monoclinic AgNiPt2Si4 in No. 6 was studied in DFT (LDA), where its average DOS within approximately ±0.2 eV of the Fermi level equals 0.359 states/eV per atom.